r²SCAN gives an O atom (bonded to 1 In and 2 Ga; 3.95 Å from the defect) at interstitial H (charge -1; as a hydroxyl; nearest metals Ga at 2.4 Å, Zn at 2.5 Å, Zn at 2.5 Å, Zn at 2.9 Å and Ga at 3.1 Å) in amorphous InGaZnO4 of low density (5.53 g/cm³) (remark: not checked against measurements; a learned potential made the glass; it may ionize in a larger cell; metals trap two of the electrons, and in HSE06 such forms are almost never as stable as charge +1; includes a lasting rearrangement of the glass; without the cell's charged background, about 0.2 eV higher per unit of positive charge; with the core hole its sign may differ) an initial-state O 1s binding-energy shift (relative to its element's mean in the defect-free film) of 0.26 eV and an initial-state O 1s binding-energy shift (relative to the same atom without the defect) of 0.14 eV.

r2SCAN ΔSCF gives a defect pair of substitutional In and substitutional Pt in diamond cubic silicon (charge -1, atom: Si with 3 Si at 2.31 to 2.35 Å and 1 Pt at 2.32 Å, 2.3 Å from the defect) (remark: such values missed their lab check; one k-point can split like atoms by about 0.3 eV; the frozen core may make Si's shifts 10 to 20% too large) a core-level Si 2p binding-energy shift (relative to the perfect crystal) of -0.93 eV, an initial-state part of the Si 2p shift (relative to the perfect crystal) of -0.89 eV and a final-state (screening) part of the Si 2p shift (relative to the perfect crystal) of -0.04 eV.

rev-vdW-DF2//r2SCAN+rVV10 predicts that the reaction Ru(tmm)(CO)3 → Ru(tmm)(CO)2* + CO (Ru(tmm)(CO)3 = tricarbonyl(trimethylenemethane)ruthenium) at a full inhibitor layer of butylphosphonic acid (bound by BuPO3H2 + OH* → PC4H10O3* + H2O; 1.4 per nm²) on a-WO₃ surface (4.1 OH nm⁻²) representing the native oxide of tungsten (A = 1.46 nm² per cell) (remark: not checked against measurements; an unconfirmed saddle; one patch of a glass that a learned potential made) has a transition-state energy (relative to the separated reactants) of 1.16 eV, an activation barrier (from the adsorbed state) of 1.79 eV and a shift of the transition-state energy by the inhibitor (inhibited less uninhibited surface, each at its best site) of 0.10 eV.

r2SCAN on r2SCAN+rVV10 geometries gives an Al atom (bonded to 3 Cl, and to O of the surface) of intact adsorbed AlCl3 on amorphous SiO2 with 4.1 Si-CH3 per nm² (coverage 0.69 per nm²) (remark: one small patch, and a learned potential made the glass) a Bader charge of Al (ground state) of 2.41 e, a Bader charge of Al (with the core hole, counting its charge) of 2.64 e and an adsorbate's gain of Bader electrons with the core hole (which overstates the charge transfer) of 0.14.

rev-vdW-DF2//r2SCAN+rVV10 predicts that the reaction Mo(CO)6 → Mo(CO)5* + CO* at a full inhibitor layer of acetylacetone (enol) (bound by Hacac → C5H7O2* + ½ H2; 2.7 per nm²) on clean W(110) (A = 1.48 nm² per cell) (remark: not checked against measurements; other bonds change too; the inhibitors move aside, over an unknown barrier) has a reaction energy (from the separated reactants to the adsorbed products) of 0.56 eV.

ωB97M-V//ωB97X-D3(BJ) predicts that the gas-phase dissociation Ti(vinyl)(OMe)3⁻ → Ti(OMe)3 + C2H3⁻ (remark: not checked against measurements) has a dissociation energy at 0 K of 2.62 eV.

r2SCAN+rVV10 gives a free-standing (111) slab of polar orthorhombic (Pca21) ZrO₂ with 10 cation layers (polar c axis, OH⁻ groups added to the positive face and H⁺ ions to the negative face, 1 of each per 46 Å² surface cell) (remark: not checked against measurements) a change from the bulk in the spacing between cation layers 7 and 8 (counted from the polarization's positive face) of -0.1 %, a change from the bulk in the spacing between cation layers 8 and 9 (counted from the polarization's positive face) of 0.1 % and a change from the bulk in the spacing between cation layers 9 and 10 (counted from the polarization's positive face) of -0.4 %.

DD-RSH-CAM gives a Zr substitutional on Ga in corundum-type gallia a distance from the Zr atom to its nearest neighbour, O (charge +1) of 2.00 Å and a displacement of the Zr atom from the lattice site (charge +1) of 0.05 Å.

PBEsol ΔSCF on r2SCAN+rVV10 geometries predicts that a C atom (bonded to 3 H and N; C-N 1.45 Å; one of 2 alike) of intact adsorbed Ta(NMe2)5 on clean Si-Co-Si trilayer-terminated CoSi₂(111) (areal coverage of 0.91 per square nanometer) (remark: its lab check passed, but had no case like this; at best metastable, as a reacted form is lower; the hole is probably overscreened in this small cell; a charge-transfer final state, so the main line may lie higher) has a core-level C 1s binding energy (from the Fermi level, calibrated to one measured line) of 286.77 eV.

r2SCAN + SOC + Boltzmann transport with a constant mean free path gives Pt3 Sb1 in #139 (geometry optimized at the r²SCAN level) (remark: the same calculation in r2SCAN missed its lab check; so anisotropic that a polycrystal's value can lie far from the mean) an apparent carrier density from the size of the mean Hall coefficient at 295 K of 0.835 ×10²² cm⁻³ and a Hall mobility at 295 K per nm of mean free path of 1.29 cm²/(V s).

r2SCAN-D4//ωB97X-D3(BJ) predicts that the gas-phase complex formed between Zn(C₂H₅)₂ and CH₃CH(CH₃)OH before protolysis releases C₂H₆ and leaves Zn(CH₃CH(CH₃)O)(C₂H₅) (calculated as a singlet) (remark: not checked against measurements) has an enthalpy at 298 K relative to the separated reactants of -33.2 kJ/mol.

RPBE//rev-vdW-DF2 predicts that the reaction Ti(CH3CH(CH3)O)4(g) + 3 SiH3Cl(g) → TiSi2(s) + SiHCl3(g) + 4 CH3C(CH3)O(g) + 6 H2(g) (remark: this method missed its lab check, putting depositions too far uphill) has an electronic reaction energy of 4.30 eV, a reaction free energy with each gas at 1 bar (200 °C) of -1.08 eV, a reaction free energy with each gas at 1 bar (300 °C) of -2.03 eV and a reaction free energy with each gas at 1 bar (400 °C) of -2.98 eV.

ωB97M-V/SMD//B3LYP-D4 predicts that the aqueous SiH(GeH₃)F-GeH₃ + HF reaction (Si–Ge cleavage, SiGe cluster model) (3 extra explicit H2O, [etchant] = 1 M, associative pathway) (remark: this method missed its lab check; the change with temperature is unreliable; ωB97M-V's barriers for Ge and SiGe are far above those from measured etch rates) has a Gibbs energy barrier at 80 °C (largest rise from the reactants or any minimum reached first) of 88.1 kJ/mol and a log10 of the Eyring rate per bond in s⁻¹ (80 °C, 1 mol/L of etchant) of -0.2.

ωB97M-V/SMD//B3LYP-D4 predicts that the aqueous cleavage of the Ge-Si bond of Ge(OSiH3)2(SiH3)-SiH3 (a cluster model of SiGe under its native oxide) by F⁻ (3 extra explicit H2O, [etchant] = 1 M, associative pathway) (remark: this method missed its lab check; B3LYP-D4 and ωB97M-V disagree, so the saddle may be misplaced; ωB97M-V's barriers for Ge and SiGe are far above those from measured etch rates) has a gas-phase electronic part of the Gibbs energy barrier at 25 °C of -11.0 kJ/mol, a continuum solvation part of the Gibbs energy barrier at 25 °C of 76.4 kJ/mol, a zero-point part of the Gibbs energy barrier at 25 °C of 5.4 kJ/mol, a thermal enthalpy part of the Gibbs energy barrier at 25 °C of -0.4 kJ/mol and an entropic (-TΔS) part of the Gibbs energy barrier at 25 °C of 59.9 kJ/mol.

HSE06 gives a Ga substitutional on In in bixbyite indium sesquioxide (charge +1, spin 1/2, on the In site with 6 O at a mean 2.18 Å, about C1 symmetry, nucleus: O with 4 In at 2.12 to 2.32 Å, 2.69 Å from the atom with the most spin) a net p spin on the atom (in its PAW sphere) of 0.114 electrons.

r2SCAN with half a core hole gives an O atom (neighbours Zn at 1.91 Å (which has 4 O), In at 2.15 Å (5 O), In at 2.19 Å (6 O), In at 2.20 Å (6 O)) in amorphous In-Zn oxide (In:Zn = 1:1) (defect-free, quenched sample 3, 1 eV broadening, energy scale calibrated to ZnO's measured peak) (remark: such values missed their lab check; a learned potential made the glass) an onset of the O K-edge absorption (where the cross-section reaches 0.25 Mb) of 531.69 eV, a centroid of the O K-edge absorption (over 528 to 548 eV) of 538.49 eV, a peak energy of the O K-edge absorption (1st of 2 peaks) of 533.8 eV and a peak energy of the O K-edge absorption (2nd of 2 peaks) of 539.8 eV.